Relaxed structures from a DFT study of interstitial H at the (100) twin boundary in monoclinic HfO2

They can include metastable forms and reference structures, such as a clean host or a free molecule. Learned potentials proposed many of the starting structures, and made any amorphous part.

A periodic cell (HHf96O192, charge +1), relaxed in r2SCAN:
289
Lattice="10.3634 5.2949 0 0 10.5898 0 0 0 30.2967" pbc="T T T"
O 1.228 1.316 0.203
O 1.197 3.964 0.204
O 6.378 3.964 0.204
O 1.228 6.611 0.204
O 6.41 6.611 0.204
O 1.197 9.259 0.203
O 6.378 9.259 0.204
O 6.41 11.906 0.204
Hf 2.721 2.668 1.058
Hf 4.884 5.315 1.057
Hf 10.066 5.315 1.057
Hf 2.72 7.963 1.057
Hf 7.902 7.963 1.058
Hf 4.885 10.61 1.058
Hf 10.066 10.61 1.058
Hf 7.902 13.257 1.057
O 3.382 4.386 2.117
O 8.564 4.386 2.116
O 4.221 7.034 2.117
O 9.403 7.034 2.117
O 3.383 9.681 2.119
O 8.563 9.682 2.118
O 4.221 12.328 2.119
O 9.404 12.329 2.118
O 1.642 2.625 2.81
O 0.778 5.273 2.811
O 5.959 5.274 2.809
O 1.643 7.921 2.81
O 6.824 7.921 2.811
O 0.779 10.568 2.809
O 5.96 10.568 2.812
O 6.824 13.214 2.809
Hf 0.131 1.732 3.845
Hf 2.288 4.379 3.845
Hf 7.469 4.379 3.843
Hf 0.133 7.027 3.845
Hf 5.311 7.027 3.845
Hf 2.288 9.675 3.845
Hf 7.469 9.675 3.846
Hf 5.313 12.321 3.847
O 3.841 3.016 4.724
O 3.757 5.667 4.721
O 8.938 5.665 4.719
O 3.842 8.315 4.729
O 9.023 8.315 4.723
O 3.758 10.96 4.728
O 8.939 10.963 4.724
O 9.023 13.607 4.726
O 1.171 3.159 5.246
O 1.246 5.806 5.248
O 6.426 5.806 5.244
O 1.173 8.453 5.245
O 6.353 8.454 5.247
O 1.243 11.101 5.246
O 6.354 13.748 5.245
O 6.426 11.1 5.252
Hf 2.715 1.797 6.1
Hf 4.88 4.444 6.095
Hf 2.72 7.093 6.103
Hf 7.897 7.094 6.092
Hf 4.877 9.738 6.102
Hf 10.061 9.743 6.097
Hf 7.902 12.388 6.103
Hf 10.057 15.029 6.096
O 3.363 3.558 7.146
O 4.233 6.2 7.148
O 9.405 6.196 7.142
O 3.372 8.848 7.162
O 8.55 8.85 7.151
O 4.222 11.491 7.159
O 9.412 11.497 7.154
O 8.546 14.142 7.157
O 1.641 1.788 7.863
O 0.767 4.436 7.858
O 5.95 4.425 7.856
O 1.651 7.08 7.864
O 6.832 7.08 7.857
O 0.771 9.724 7.852
O 5.946 9.724 7.873
O 6.826 12.369 7.865
Hf 0.109 0.89 8.866
Hf 2.29 3.557 8.874
Hf 0.131 6.192 8.887
Hf 5.315 6.182 8.876
Hf 2.287 8.84 8.892
Hf 7.48 8.837 8.881
Hf 5.308 11.485 8.88
Hf 7.466 14.126 8.893
O 3.836 2.189 9.754
O 3.753 4.841 9.762
O 8.935 4.824 9.768
O 3.855 7.477 9.77
O 9.027 7.479 9.766
O 3.748 10.124 9.832
O 8.935 10.128 9.773
O 9.02 12.767 9.775
O 1.174 2.322 10.29
O 1.247 4.975 10.289
O 6.43 4.97 10.282
O 1.174 7.625 10.288
O 6.363 7.61 10.287
O 1.224 10.272 10.273
O 6.417 10.265 10.311
O 6.336 12.901 10.305
Hf 4.878 3.64 11.146
Hf 2.714 6.267 11.149
Hf 4.923 8.849 11.134
Hf 2.633 11.6 11.09
Hf 7.914 6.247 11.153
Hf 10.057 8.91 11.162
Hf 7.919 11.55 11.156
Hf 10.06 14.194 11.158
H 5.141 11.352 11.898
O 3.368 2.724 12.183
O 4.237 5.39 12.198
O 9.431 5.365 12.2
O 8.553 8.005 12.2
O 3.37 8.076 12.198
O 9.408 10.648 12.215
O 4.379 10.805 12.172
O 8.551 13.294 12.208
O 1.699 0.901 12.889
O 0.796 3.578 12.893
O 5.972 3.602 12.887
O 1.642 6.248 12.891
O 6.82 6.243 12.887
O 0.781 8.878 12.897
O 5.963 8.904 12.918
O 6.764 11.547 12.887
Hf 2.319 2.662 13.945
Hf 5.315 5.311 13.95
Hf 7.487 7.945 13.949
Hf 0.139 10.598 13.95
Hf 0.139 5.305 13.957
Hf 2.298 7.959 13.953
Hf 7.479 13.255 13.954
Hf 5.369 10.578 14.111
O 3.794 4.014 14.806
O 3.819 6.665 14.813
O 9.01 6.658 14.806
O 3.805 9.322 14.806
O 8.98 9.306 14.816
O 3.851 11.958 14.813
O 9.008 11.955 14.81
O 8.981 14.605 14.806
O 1.243 1.36 15.331
O 1.21 4.007 15.344
O 6.387 3.999 15.345
O 6.414 6.648 15.344
O 1.232 6.654 15.348
O 1.212 9.303 15.346
O 6.403 9.289 15.391
O 6.441 11.935 15.376
Hf 4.893 2.67 16.235
Hf 2.721 5.305 16.219
Hf 7.912 5.303 16.221
Hf 4.888 7.931 16.24
Hf 10.082 7.947 16.217
Hf 2.721 10.606 16.231
Hf 10.081 13.252 16.22
Hf 7.95 10.599 16.251
O 3.389 3.584 17.265
O 4.235 6.225 17.27
O 9.421 6.229 17.261
O 3.384 8.878 17.261
O 8.589 8.88 17.28
O 4.244 11.521 17.262
O 9.432 11.534 17.273
O 8.57 14.172 17.263
O 0.803 2.692 17.951
O 1.648 5.345 17.958
O 6.829 5.343 17.956
O 0.798 7.997 17.958
O 5.981 7.985 17.961
O 1.649 10.643 17.958
O 6.839 10.639 17.966
O 5.977 13.288 17.961
Hf 0.14 0.949 19.014
Hf 2.299 3.594 19.015
Hf 0.15 6.246 19.023
Hf 5.327 6.237 19.021
Hf 2.302 8.889 19.016
Hf 7.484 8.887 19.02
Hf 5.327 11.535 19.016
Hf 7.486 14.185 19.014
O 3.774 2.308 19.869
O 3.85 4.955 19.873
O 9.03 4.958 19.872
O 3.776 7.603 19.87
O 8.958 7.604 19.873
O 3.85 10.251 19.87
O 9.034 10.253 19.875
O 8.959 12.9 19.872
O 1.261 2.172 20.392
O 1.182 4.818 20.395
O 6.363 4.816 20.393
O 1.266 7.467 20.396
O 6.444 7.464 20.397
O 1.179 10.114 20.391
O 6.362 10.11 20.396
O 6.445 12.759 20.394
Hf 4.889 3.529 21.269
Hf 2.736 6.178 21.272
Hf 7.916 6.178 21.272
Hf 4.888 8.826 21.27
Hf 10.071 8.827 21.271
Hf 2.733 11.473 21.268
Hf 7.916 11.474 21.271
Hf 10.07 14.123 21.27
O 3.376 4.422 22.303
O 8.556 4.423 22.303
O 4.248 7.07 22.303
O 9.429 7.071 22.303
O 3.373 9.717 22.301
O 8.556 9.717 22.303
O 4.247 12.364 22.301
O 9.43 12.366 22.302
O 1.652 0.899 23.008
O 0.786 3.546 23.01
O 5.968 3.545 23.008
O 1.653 6.193 23.009
O 6.834 6.193 23.01
O 0.786 8.841 23.009
O 5.967 8.841 23.01
O 6.835 11.488 23.009
Hf 0.141 1.791 24.055
Hf 2.296 4.439 24.054
Hf 7.477 4.438 24.054
Hf 0.141 7.086 24.054
Hf 5.323 7.086 24.055
Hf 2.296 9.734 24.053
Hf 7.478 9.733 24.054
Hf 5.322 12.38 24.053
O 3.77 3.152 24.916
O 3.847 5.8 24.917
O 9.029 5.8 24.917
O 3.77 8.447 24.916
O 8.951 8.447 24.916
O 3.847 11.095 24.917
O 9.029 11.095 24.917
O 8.951 13.742 24.916
O 1.257 3.014 25.439
O 1.177 5.661 25.439
O 6.359 5.66 25.439
O 1.257 8.309 25.439
O 6.439 8.309 25.44
O 1.177 10.956 25.438
O 6.359 10.956 25.439
O 6.439 13.604 25.439
Hf 2.729 1.728 26.307
Hf 4.885 4.375 26.307
Hf 2.729 7.023 26.307
Hf 7.911 7.023 26.308
Hf 4.885 9.671 26.306
Hf 10.067 9.671 26.307
Hf 7.911 12.318 26.307
Hf 10.067 14.965 26.306
O 4.236 2.624 27.353
O 3.376 5.271 27.353
O 8.558 5.27 27.353
O 4.236 7.919 27.353
O 9.418 7.919 27.353
O 3.377 10.566 27.353
O 8.558 10.566 27.353
O 9.418 13.213 27.352
O 1.637 1.739 28.044
O 0.792 4.386 28.045
O 5.974 4.386 28.045
O 1.637 7.033 28.045
O 6.819 7.033 28.045
O 0.793 9.681 28.044
O 5.974 9.681 28.045
O 6.819 12.328 28.045
Hf 0.132 2.667 29.096
Hf 2.295 5.315 29.095
Hf 7.477 5.315 29.095
Hf 0.132 7.962 29.095
Hf 5.314 7.962 29.095
Hf 2.295 10.61 29.095
Hf 7.477 10.61 29.095
Hf 5.314 13.257 29.095
O 3.788 3.963 29.959
O 3.82 6.612 29.959
O 9.001 6.611 29.959
O 3.788 9.259 29.96
O 8.97 9.258 29.96
O 3.82 11.906 29.96
O 9.002 11.906 29.959
O 8.97 14.553 29.959

A periodic cell (HHf96O192, charge +1), relaxed in r2SCAN:
289
Lattice="10.3634 5.2949 0 0 10.5898 0 0 0 30.2967" pbc="T T T"
O 1.288 1.298 0.235
O 1.256 3.946 0.235
O 6.438 3.945 0.235
O 1.288 6.593 0.235
O 6.469 6.593 0.235
O 1.256 9.24 0.235
O 6.438 9.241 0.235
O 6.469 11.887 0.235
Hf 2.781 2.649 1.094
Hf 4.944 5.296 1.093
Hf 10.126 5.296 1.093
Hf 2.781 7.944 1.093
Hf 7.962 7.944 1.093
Hf 4.944 10.591 1.094
Hf 10.126 10.591 1.094
Hf 7.963 13.239 1.094
O 9.464 7.013 2.15
O 3.442 4.366 2.151
O 4.281 7.013 2.151
O 3.442 9.66 2.151
O 8.624 9.66 2.151
O 4.282 12.308 2.151
O 9.464 12.307 2.151
O 8.624 14.955 2.15
O 1.702 2.604 2.843
O 0.841 5.252 2.843
O 6.022 5.251 2.842
O 1.701 7.899 2.841
O 6.883 7.898 2.841
O 0.84 10.546 2.841
O 6.023 10.546 2.842
O 6.883 13.193 2.841
Hf 0.192 1.708 3.881
Hf 2.349 4.356 3.883
Hf 7.529 4.354 3.882
Hf 0.193 7.002 3.883
Hf 5.374 7.002 3.882
Hf 2.347 9.65 3.881
Hf 7.531 9.649 3.882
Hf 5.375 12.297 3.882
O 3.903 2.994 4.757
O 3.82 5.642 4.759
O 9.001 5.64 4.755
O 3.9 8.288 4.76
O 9.084 8.287 4.756
O 3.819 10.935 4.754
O 9.003 10.934 4.759
O 9.084 13.582 4.756
O 1.233 3.133 5.28
O 1.308 5.779 5.282
O 6.488 5.778 5.279
O 1.233 8.426 5.279
O 6.413 8.426 5.277
O 1.307 11.074 5.277
O 6.489 11.073 5.279
O 6.415 13.721 5.279
Hf 2.781 1.771 6.133
Hf 4.939 4.418 6.136
Hf 2.781 7.066 6.14
Hf 7.964 7.063 6.134
Hf 4.936 9.711 6.132
Hf 10.122 9.713 6.139
Hf 7.965 12.359 6.137
Hf 10.121 15.006 6.134
O 3.429 3.524 7.188
O 4.287 6.169 7.191
O 9.475 6.169 7.183
O 3.432 8.815 7.195
O 8.61 8.817 7.182
O 4.29 11.466 7.182
O 9.478 11.468 7.187
O 8.608 14.116 7.183
O 1.708 1.754 7.888
O 0.831 4.4 7.904
O 6.008 4.401 7.897
O 1.706 7.048 7.901
O 6.883 7.046 7.888
O 0.834 9.69 7.892
O 6.012 9.698 7.887
O 6.89 12.344 7.893
Hf 0.197 0.855 8.914
Hf 2.352 3.51 8.921
Hf 0.191 6.158 8.926
Hf 5.367 6.157 8.925
Hf 2.347 8.799 8.928
Hf 7.522 8.803 8.909
Hf 5.369 11.454 8.913
Hf 7.531 14.104 8.918
O 3.904 2.15 9.799
O 3.808 4.803 9.816
O 9 4.796 9.802
O 3.888 7.428 9.831
O 9.082 7.438 9.79
O 3.822 10.087 9.799
O 8.994 10.089 9.783
O 9.085 12.741 9.794
O 1.234 2.282 10.312
O 1.3 4.94 10.35
O 6.483 4.939 10.324
O 1.231 7.576 10.347
O 6.41 7.587 10.315
O 1.312 10.229 10.321
O 6.483 10.232 10.316
O 6.415 12.88 10.321
Hf 10.112 8.842 11.137
Hf 4.939 3.578 11.176
Hf 2.769 6.221 11.215
Hf 7.961 6.221 11.177
Hf 4.948 8.873 11.174
Hf 2.786 11.514 11.18
Hf 7.947 11.524 11.152
Hf 10.127 14.173 11.184
O 3.439 2.676 12.232
O 9.465 5.329 12.236
O 3.431 7.981 12.243
O 8.613 7.973 12.225
O 4.292 10.62 12.236
O 9.453 10.592 12.201
O 8.631 13.258 12.229
O 4.266 5.316 12.254
O 1.704 0.921 12.93
O 0.835 3.538 12.9
O 6.044 3.568 12.915
O 6.871 6.219 12.923
O 0.86 8.881 12.93
O 6.028 8.863 12.922
O 6.893 11.508 12.922
O 1.687 6.24 13.083
Hf 0.124 5.223 13.893
Hf 7.54 13.242 13.949
Hf 2.367 2.645 13.967
Hf 5.382 5.293 13.976
Hf 7.534 7.938 13.968
Hf 2.392 8.006 13.968
Hf 0.186 10.611 13.974
Hf 5.383 10.585 13.969
O 3.878 3.954 14.846
O 3.921 6.627 14.83
O 9.069 6.661 14.842
O 3.85 9.296 14.847
O 9.013 9.291 14.841
O 3.897 11.929 14.838
O 9.172 11.964 14.827
O 8.997 14.612 14.843
O 1.304 1.389 15.381
O 6.442 4.003 15.382
O 1.261 4.067 15.352
O 6.484 6.654 15.385
O 1.223 9.337 15.38
O 6.437 9.295 15.379
O 6.521 11.944 15.372
O 1.525 6.84 15.706
Hf 4.986 2.613 16.244
Hf 4.955 7.939 16.248
Hf 2.877 5.196 16.264
Hf 7.94 5.333 16.252
Hf 10.141 7.951 16.251
Hf 2.779 10.601 16.253
Hf 7.971 10.584 16.26
Hf 10.015 13.316 16.258
H 1.751 7.314 16.554
O 3.484 3.538 17.323
O 4.3 6.221 17.305
O 9.468 6.24 17.295
O 3.413 8.847 17.28
O 8.645 8.889 17.306
O 4.311 11.491 17.293
O 9.443 11.57 17.298
O 8.608 14.21 17.323
O 0.862 2.691 17.982
O 1.71 5.315 17.979
O 6.874 5.347 18
O 0.87 7.989 17.953
O 6.032 7.992 17.989
O 1.708 10.644 17.992
O 6.887 10.626 17.985
O 6.054 13.265 17.989
Hf 0.194 0.948 19.044
Hf 0.203 6.232 19.032
Hf 7.538 8.886 19.047
Hf 5.384 11.528 19.049
Hf 2.354 3.583 19.062
Hf 5.377 6.244 19.059
Hf 2.363 8.896 19.055
Hf 7.521 14.189 19.075
O 3.833 2.298 19.908
O 3.902 4.951 19.906
O 9.083 4.959 19.906
O 3.829 7.603 19.905
O 9.015 7.604 19.904
O 3.904 10.243 19.901
O 9.091 10.254 19.899
O 9.013 12.901 19.897
O 1.318 2.167 20.425
O 1.235 4.813 20.425
O 6.41 4.816 20.437
O 1.314 7.46 20.402
O 6.502 7.464 20.428
O 1.231 10.109 20.424
O 6.418 10.11 20.423
O 6.498 12.759 20.434
Hf 4.939 3.524 21.312
Hf 2.786 6.174 21.304
Hf 7.973 6.179 21.309
Hf 4.947 8.821 21.307
Hf 10.126 8.824 21.306
Hf 2.789 11.467 21.306
Hf 7.974 11.471 21.303
Hf 10.124 14.117 21.303
O 3.425 4.417 22.335
O 8.61 4.417 22.334
O 4.304 7.062 22.332
O 9.486 7.067 22.335
O 3.429 9.711 22.332
O 8.61 9.713 22.331
O 4.3 12.358 22.339
O 9.487 12.36 22.331
O 1.706 0.89 23.04
O 0.843 3.539 23.042
O 6.022 3.539 23.045
O 1.706 6.186 23.039
O 6.891 6.187 23.044
O 0.845 8.831 23.037
O 6.024 8.833 23.042
O 6.89 11.481 23.04
Hf 0.197 1.783 24.09
Hf 2.352 4.43 24.091
Hf 7.535 4.43 24.09
Hf 0.196 7.078 24.088
Hf 5.378 7.077 24.09
Hf 2.353 9.724 24.089
Hf 7.535 9.726 24.088
Hf 5.379 12.371 24.091
O 3.827 3.143 24.949
O 3.903 5.791 24.948
O 9.085 5.791 24.949
O 3.827 8.438 24.947
O 9.009 8.439 24.948
O 3.903 11.085 24.949
O 9.085 11.086 24.947
O 9.009 13.733 24.947
O 1.315 3.003 25.471
O 1.233 5.652 25.469
O 6.414 5.65 25.471
O 1.315 8.299 25.469
O 6.497 8.298 25.47
O 1.234 10.945 25.47
O 6.415 10.945 25.47
O 6.497 13.593 25.472
Hf 2.787 1.716 26.343
Hf 4.942 4.364 26.343
Hf 2.786 7.012 26.343
Hf 7.968 7.012 26.343
Hf 4.943 9.659 26.342
Hf 10.124 9.659 26.343
Hf 7.969 12.307 26.343
Hf 10.124 14.954 26.343
O 4.295 2.61 27.384
O 3.433 5.258 27.384
O 8.614 5.258 27.384
O 4.295 7.905 27.383
O 9.477 7.905 27.384
O 3.433 10.552 27.384
O 8.615 10.553 27.384
O 9.477 13.2 27.383
O 1.694 1.724 28.077
O 0.851 4.371 28.077
O 6.032 4.371 28.078
O 1.694 7.019 28.077
O 6.876 7.019 28.077
O 0.852 9.666 28.077
O 6.033 9.666 28.077
O 6.877 12.314 28.077
Hf 0.191 2.651 29.131
Hf 2.354 5.299 29.131
Hf 7.536 5.298 29.13
Hf 0.191 7.946 29.131
Hf 5.372 7.946 29.131
Hf 2.354 10.594 29.131
Hf 7.536 10.593 29.131
Hf 5.372 13.241 29.131
O 3.847 3.947 29.992
O 3.879 6.595 29.991
O 9.061 6.595 29.991
O 3.847 9.242 29.991
O 9.029 9.242 29.991
O 3.879 11.89 29.991
O 9.061 11.89 29.991
O 9.029 14.537 29.991

A periodic cell (HHf96O192, charge +1), relaxed in r2SCAN:
289
Lattice="10.3634 5.2949 0 0 10.5898 0 0 0 30.2967" pbc="T T T"
O 1.282 1.297 0.285
O 1.251 3.945 0.286
O 6.432 3.944 0.286
O 1.282 6.592 0.285
O 6.464 6.592 0.286
O 1.25 9.24 0.285
O 6.432 9.24 0.286
O 6.464 11.886 0.285
Hf 2.775 2.648 1.15
Hf 4.938 5.295 1.15
Hf 10.12 5.295 1.149
Hf 7.956 7.943 1.15
Hf 4.938 10.591 1.149
Hf 10.12 10.59 1.149
Hf 2.775 7.944 1.15
Hf 7.957 13.238 1.15
O 3.433 4.366 2.2
O 4.277 7.013 2.201
O 9.46 7.013 2.2
O 3.434 9.661 2.2
O 8.615 9.661 2.2
O 4.278 12.308 2.2
O 9.46 12.308 2.2
O 8.615 14.956 2.2
O 1.694 2.603 2.892
O 0.835 5.251 2.892
O 6.016 5.251 2.893
O 1.694 7.898 2.892
O 6.875 7.898 2.892
O 0.835 10.546 2.892
O 6.016 10.546 2.892
O 6.876 13.193 2.892
Hf 0.185 1.708 3.938
Hf 2.341 4.355 3.938
Hf 7.523 4.355 3.938
Hf 0.186 7.003 3.938
Hf 5.367 7.002 3.938
Hf 2.341 9.65 3.938
Hf 7.523 9.65 3.937
Hf 5.367 12.297 3.938
O 3.893 2.993 4.806
O 3.813 5.641 4.806
O 8.995 5.641 4.806
O 3.893 8.288 4.807
O 9.075 8.288 4.806
O 3.813 10.936 4.805
O 8.995 10.935 4.805
O 9.075 13.583 4.806
O 1.223 3.132 5.328
O 1.301 5.779 5.329
O 6.482 5.779 5.329
O 1.224 8.427 5.328
O 6.405 8.426 5.328
O 1.301 11.073 5.329
O 6.482 11.073 5.328
O 6.405 13.722 5.328
Hf 2.774 1.77 6.19
Hf 4.93 4.417 6.191
Hf 2.775 7.065 6.191
Hf 7.957 7.065 6.191
Hf 4.93 9.712 6.19
Hf 10.111 9.712 6.19
Hf 7.957 12.36 6.19
Hf 10.112 15.007 6.191
O 3.417 3.525 7.235
O 4.285 6.172 7.236
O 9.466 6.171 7.236
O 3.419 8.819 7.237
O 8.6 8.819 7.236
O 4.284 11.466 7.235
O 9.467 11.467 7.235
O 8.6 14.114 7.235
O 1.695 1.753 7.941
O 0.822 4.401 7.942
O 6.004 4.401 7.943
O 1.698 7.048 7.944
O 6.878 7.048 7.942
O 0.824 9.695 7.943
O 6.006 9.696 7.941
O 6.879 12.343 7.941
Hf 0.182 0.86 8.975
Hf 2.334 3.508 8.972
Hf 0.182 6.157 8.974
Hf 5.364 6.158 8.975
Hf 2.337 8.803 8.975
Hf 7.518 8.803 8.974
Hf 5.365 11.451 8.973
Hf 7.518 14.099 8.974
O 3.889 2.147 9.847
O 3.805 4.797 9.848
O 9.072 12.736 9.849
O 8.99 4.795 9.85
O 3.89 7.443 9.855
O 9.072 7.442 9.851
O 3.81 10.091 9.852
O 8.99 10.089 9.85
O 1.221 2.285 10.372
O 1.294 4.934 10.375
O 6.476 4.935 10.373
O 1.22 7.581 10.375
O 6.403 7.582 10.373
O 1.296 10.227 10.374
O 6.477 10.227 10.373
O 6.401 12.877 10.37
Hf 4.921 3.574 11.218
Hf 2.769 6.22 11.23
Hf 7.951 6.22 11.229
Hf 4.928 8.866 11.231
Hf 10.109 8.864 11.226
Hf 2.773 11.512 11.226
Hf 7.952 11.511 11.224
Hf 10.108 14.161 11.228
O 3.425 2.67 12.284
O 4.271 5.323 12.285
O 9.459 5.324 12.283
O 3.421 7.969 12.29
O 8.605 7.97 12.288
O 4.267 10.609 12.293
O 9.454 10.612 12.289
O 8.597 13.264 12.278
O 1.681 0.911 12.976
O 0.837 3.557 12.974
O 6.005 3.567 12.967
O 1.684 6.207 12.988
O 6.866 6.208 12.98
O 0.828 8.851 12.982
O 6.013 8.851 12.982
O 6.847 11.502 12.966
Hf 2.347 2.624 14.019
Hf 0.183 5.265 14.012
Hf 5.358 5.285 14.018
Hf 2.342 7.929 14.019
Hf 7.524 7.93 14.022
Hf 0.178 10.585 14.012
Hf 5.353 10.568 14.026
Hf 7.487 13.223 13.991
O 3.844 3.969 14.89
O 3.866 6.622 14.895
O 9.049 6.63 14.898
O 3.823 9.274 14.916
O 9.02 9.279 14.902
O 3.863 11.917 14.902
O 9.039 11.926 14.866
O 8.985 14.573 14.864
O 1.276 1.336 15.436
O 1.255 3.983 15.425
O 6.426 3.987 15.431
O 6.454 6.638 15.437
O 1.217 9.282 15.435
O 6.425 9.281 15.437
O 6.457 11.925 15.426
O 1.28 6.647 15.459
Hf 10.026 13.23 16.174
Hf 4.942 2.625 16.287
Hf 2.787 5.249 16.273
Hf 7.948 5.297 16.287
Hf 4.932 7.926 16.295
Hf 10.119 7.933 16.295
Hf 2.756 10.578 16.301
Hf 7.948 10.57 16.298
O 9.441 11.554 17.348
O 3.453 3.572 17.358
O 4.253 6.226 17.358
O 9.44 6.24 17.36
H 1.708 7.544 17.378
O 3.408 8.846 17.374
O 8.632 8.883 17.364
O 4.263 11.508 17.364
O 8.683 14.19 17.361
O 0.985 7.921 17.909
O 0.85 2.688 18.036
O 1.681 5.34 18.025
O 6.867 5.319 18.028
O 6.02 7.973 18.035
O 6.867 10.615 18.038
O 6.05 13.261 18.023
O 1.676 10.611 18.056
Hf 0.181 0.955 19.092
Hf 2.352 3.591 19.091
Hf 0.156 6.181 19.11
Hf 5.372 6.231 19.085
Hf 7.52 8.872 19.091
Hf 5.386 11.543 19.085
Hf 7.539 14.179 19.086
Hf 2.432 8.966 19.193
O 9.036 12.892 19.923
O 3.832 2.314 19.96
O 9.084 4.948 19.957
O 3.892 4.964 19.956
O 3.842 7.614 19.977
O 9.002 7.597 19.963
O 9.073 10.235 19.958
O 3.901 10.261 19.966
O 1.311 7.478 20.402
O 1.315 2.173 20.477
O 1.217 4.816 20.472
O 6.414 4.807 20.467
O 6.493 7.453 20.477
O 1.23 10.124 20.502
O 6.41 10.106 20.478
O 6.511 12.759 20.472
Hf 4.945 3.533 21.356
Hf 2.785 6.179 21.352
Hf 7.964 6.168 21.356
Hf 4.964 8.816 21.384
Hf 10.118 8.809 21.366
Hf 2.783 11.497 21.38
Hf 7.959 11.464 21.363
Hf 10.117 14.117 21.357
O 3.424 4.423 22.379
O 8.605 4.41 22.385
O 4.297 7.062 22.396
O 9.482 7.057 22.391
O 3.427 9.716 22.381
O 8.604 9.709 22.389
O 4.305 12.367 22.391
O 9.484 12.357 22.371
O 1.709 0.898 23.104
O 0.841 3.534 23.094
O 6.023 3.538 23.093
O 1.695 6.184 23.078
O 6.883 6.182 23.093
O 0.848 8.827 23.082
O 6.029 8.826 23.105
O 6.884 11.478 23.093
Hf 2.35 4.43 24.14
Hf 7.531 4.429 24.144
Hf 0.192 7.077 24.14
Hf 2.353 9.722 24.143
Hf 5.376 12.374 24.149
Hf 0.189 1.781 24.151
Hf 5.376 7.07 24.153
Hf 7.538 9.725 24.154
O 3.824 3.143 24.997
O 3.896 5.789 25
O 9.079 5.79 25.002
O 3.825 8.437 24.999
O 9.008 8.437 25.001
O 3.9 11.084 24.999
O 9.081 11.086 24.997
O 9.008 13.731 24.995
O 1.313 3.003 25.523
O 6.409 5.649 25.523
O 1.229 5.651 25.514
O 1.312 8.296 25.516
O 6.496 8.297 25.528
O 1.228 10.942 25.521
O 6.412 10.945 25.523
O 6.495 13.593 25.523
Hf 2.782 1.714 26.398
Hf 4.936 4.362 26.4
Hf 2.781 7.01 26.399
Hf 7.964 7.01 26.403
Hf 4.939 9.658 26.399
Hf 10.124 9.659 26.4
Hf 7.965 12.306 26.4
Hf 10.12 14.952 26.398
O 4.292 2.608 27.434
O 3.426 5.256 27.435
O 8.609 5.254 27.436
O 4.292 7.903 27.435
O 9.475 7.904 27.435
O 3.427 10.55 27.435
O 8.609 10.55 27.433
O 9.475 13.198 27.434
O 1.688 1.721 28.127
O 0.849 4.369 28.128
O 6.029 4.369 28.129
O 1.687 7.016 28.127
O 6.87 7.016 28.13
O 0.849 9.663 28.127
O 6.029 9.664 28.129
O 6.871 12.312 28.128
Hf 0.186 2.649 29.188
Hf 2.35 5.297 29.188
Hf 7.531 5.296 29.188
Hf 0.186 7.945 29.188
Hf 5.367 7.944 29.188
Hf 2.349 10.592 29.186
Hf 7.532 10.592 29.186
Hf 5.367 13.239 29.187
O 3.842 3.945 30.041
O 3.873 6.593 30.041
O 9.055 6.593 30.041
O 3.841 9.24 30.041
O 9.024 9.24 30.041
O 3.874 11.888 30.041
O 9.056 11.888 30.041
O 9.023 14.535 30.041
